Simulation summary

crystal, case, method, remark, result
"loss of one H atom from adsorbed CH₃OH to the surface, forming CH₃O* and H*, on Si-terminated TiSi₂ (C54) (111)", -, harmonic transition-state theory on RPBE//rev-vdW-DF2, -, "base-10 logarithm of the forward reaction rate constant in s⁻¹ at 200 °C 9.9; base-10 logarithm of the forward reaction rate constant in s⁻¹ at 300 °C 10.5; base-10 logarithm of the forward reaction rate constant in s⁻¹ at 400 °C 10.8; 300 °C reverse rate constant per site at unit coverages, log10(k/s⁻¹) 4.4; log10 of the reactive sticking coefficient at 300 °C -7.2"
the aqueous cleavage of the Ge-Ge bond of Ge(GeH3)F2-GeH3 (a cluster model of germanium) by F⁻, "3 further explicit waters, etchant at 1 mol/L, associative path", ωB97M-V/SMD//B3LYP-D4, this method missed its lab check, G(TS4) − G(separated reactants) for H transfer at 25 °C 114.2 kJ/mol; ΔG of the product complex vs. separated reactants (25 °C) -10.7 kJ/mol